Na₂PtO₂ (space group Immm, orthorhombic), (011) surface; r2SCAN; ionization energy: 2.23 eV